Calculated properties

At the HSEsol level, the (100) surface of Hf5TiN5 in C2/m, no. 12 (film thickness 9.4 Å) shows a calculated E_gap of 0.00 eV.